First-principles data

the reaction cyclo[C(CH2CH3)(SiH2)CHCHCHCH]* → cyclo[C(CH2CH3)(SiH)CHCHCHCH]* + H* on Ni/Si-terminated NiSi(010) (axes b < a < c) was studied in harmonic transition-state theory on r2SCAN+rVV10//rev-vdW-DF2 (remark: the same calculation in rev-vdW-DF2 missed its lab check on barriers), where its log10 k_fwd (s⁻¹) at 200 °C equals 10.8, its log10 k_fwd (s⁻¹) at 300 °C equals 11.2, its log10 k_fwd (s⁻¹) at 400 °C equals 11.6 and its common logarithm of the rate constant of the back reaction in s⁻¹ per site, at 300 °C and unit coverages equals 7.9.

Within harmonic transition-state theory on r2SCAN+rVV10//rev-vdW-DF2, the decomposition of chemisorbed or physisorbed CH3CHCH2 to surface-bound CH3CHCH and H on Al/Ni-terminated NiAl(110) (remark: the same calculation in rev-vdW-DF2 missed its lab check on barriers) is found to have a log10 k_fwd (s⁻¹) at 200 °C of 6.9, a log10 k_fwd (s⁻¹) at 300 °C of 7.9, a log10 k_fwd (s⁻¹) at 400 °C of 8.6, a common logarithm of the rate constant of the back reaction in s⁻¹ per site, at 300 °C and unit coverages of 6.3 and a log10 γ at 300 °C, γ = reaction probability per gas-surface collision of -4.6.

Within harmonic transition-state theory on r2SCAN+rVV10//rev-vdW-DF2, the reaction Al(dmap)(CH3)* → Al(dmap)* + CH3* on Ni(111) (dmap: 1-dimethylamino-2-propoxide) (remark: the same calculation in rev-vdW-DF2 missed its lab check on barriers) is found to have a log10 k_fwd (s⁻¹) at 200 °C of 8.2, a log10 k_fwd (s⁻¹) at 300 °C of 9.0, a log10 k_fwd (s⁻¹) at 400 °C of 9.5 and a common logarithm of the rate constant of the back reaction in s⁻¹ per site, at 300 °C and unit coverages of 7.1.

Within harmonic transition-state theory on optB88-vdW//rev-vdW-DF2, CHCHO(a) → C2H2(a) + O(a) on the Ru(0001) facet (remark: the same calculation in rev-vdW-DF2 missed its lab check on barriers) is found to have a log10 k_fwd (s⁻¹) at 200 °C of 2.2, a log10 k_fwd (s⁻¹) at 300 °C of 4.0, a log10 k_fwd (s⁻¹) at 400 °C of 5.3 and a common logarithm of the rate constant of the back reaction in s⁻¹ per site, at 300 °C and unit coverages of -4.8.

Within harmonic transition-state theory on optB88-vdW//rev-vdW-DF2, C2H6(a) → 2 CH3(a) over Ir(211) (remark: the same calculation in rev-vdW-DF2 missed its lab check on barriers) is found to have a log10 k_fwd (s⁻¹) at 200 °C of -2.6, a log10 k_fwd (s⁻¹) at 300 °C of 0.0, a log10 k_fwd (s⁻¹) at 400 °C of 1.8, a common logarithm of the rate constant of the back reaction in s⁻¹ per site, at 300 °C and unit coverages of -6.2 and a log10 γ at 300 °C, γ = reaction probability per gas-surface collision of -11.2.

Within harmonic transition-state theory on RPBE//rev-vdW-DF2, the reaction HCOOH* + I* → HCOO* + HI* on Mo(110) is found to have a log10 k_fwd (s⁻¹ per site, unit coverages) at 200 °C of -0.5, a log10 k_fwd (s⁻¹ per site, unit coverages) at 300 °C of 1.8, a log10 k_fwd (s⁻¹ per site, unit coverages) at 400 °C of 3.4 and a common logarithm of the rate constant of the back reaction in s⁻¹ per site, at 300 °C and unit coverages of 11.7.

Within harmonic transition-state theory on RPBE//rev-vdW-DF2, the reaction TiCpCl3* + Al* → TiCpCl2* + AlCl* on Al-terminated γ-TiAl(110) (remark: may include the slab's own magnetism) is found to have a log10 k_fwd (s⁻¹ per site, unit coverages) at 200 °C of 9.4, a log10 k_fwd (s⁻¹ per site, unit coverages) at 300 °C of 9.9, a log10 k_fwd (s⁻¹ per site, unit coverages) at 400 °C of 10.3 and a common logarithm of the rate constant of the back reaction in s⁻¹ per site, at 300 °C and unit coverages of -0.6.

*CHCHCH → *CHCHC + *H on RuAl(100) (Al-terminated) was studied in harmonic transition-state theory on r2SCAN+rVV10//rev-vdW-DF2 (remark: the same calculation in rev-vdW-DF2 missed its lab check on barriers), where its log10 k_fwd (s⁻¹) at 200 °C equals -2.5, its log10 k_fwd (s⁻¹) at 300 °C equals 0.2, its log10 k_fwd (s⁻¹) at 400 °C equals 2.1 and its common logarithm of the rate constant of the back reaction in s⁻¹ per site, at 300 °C and unit coverages equals 7.7.

Within harmonic transition-state theory on r2SCAN+rVV10//rev-vdW-DF2, the decomposition of chemisorbed or physisorbed CH3F to surface-bound CH3 and F on N/Ti-terminated TiN(100) (remark: the same calculation in rev-vdW-DF2 missed its lab check on barriers) is found to have a log10 k_fwd (s⁻¹) at 200 °C of 7.3, a log10 k_fwd (s⁻¹) at 300 °C of 8.3, a log10 k_fwd (s⁻¹) at 400 °C of 9.0, a common logarithm of the rate constant of the back reaction in s⁻¹ per site, at 300 °C and unit coverages of -10.7 and a log10 γ at 300 °C, γ = reaction probability per gas-surface collision of -2.7.

the reaction Ni(CH2CHCH2)(Cp)* + H* → Ni(Cp)* + CH3CHCH2* on Ni-terminated δ-Ni2Si(100) (axes b < a < c) was studied in harmonic transition-state theory on optB88-vdW//rev-vdW-DF2 (remark: the same calculation in rev-vdW-DF2 missed its lab check on barriers; only an estimate, as no saddle converged), where its log10 k_fwd (s⁻¹ per site, unit coverages) at 200 °C equals 6.1, its log10 k_fwd (s⁻¹ per site, unit coverages) at 300 °C equals 7.4, its log10 k_fwd (s⁻¹ per site, unit coverages) at 400 °C equals 8.3 and its common logarithm of the rate constant of the back reaction in s⁻¹ per site, at 300 °C and unit coverages equals 0.5.

Within harmonic transition-state theory on optB88-vdW//rev-vdW-DF2, the reaction Ti(N(CH3)2)3* → Ti(N(CH3)2)2* + N(CH3)2* on Si-terminated TiSi(210) (axes b < c < a) (remark: the same calculation in rev-vdW-DF2 missed its lab check on barriers) is found to have a log10 k_fwd (s⁻¹) at 200 °C of 4.6, a log10 k_fwd (s⁻¹) at 300 °C of 6.3, a log10 k_fwd (s⁻¹) at 400 °C of 7.5 and a common logarithm of the rate constant of the back reaction in s⁻¹ per site, at 300 °C and unit coverages of 10.3.

Within harmonic transition-state theory on rev-vdW-DF2, the reaction Al(CH3CH(CH2)CH3)3Cl* + Ti(N(CH3)2)2Cl* → Ti(CH3CH(CH2)CH3)(N(CH3)2)2Cl* + Al(CH3CH(CH2)CH3)2Cl* on Al-terminated Al3Ti(110) (remark: this method missed its lab check on barriers; only an estimate, as no saddle converged) is found to have a log10 k_fwd (s⁻¹ per site, unit coverages) at 200 °C of -6.0, a log10 k_fwd (s⁻¹ per site, unit coverages) at 300 °C of -3.1, a log10 k_fwd (s⁻¹ per site, unit coverages) at 400 °C of -1.0 and a common logarithm of the rate constant of the back reaction in s⁻¹ per site, at 300 °C and unit coverages of -0.2.